Simulation summary

According to r2SCAN, UPtAs [P3m1] has a negative of the reaction energy with ice of 1.80 eV per molecule.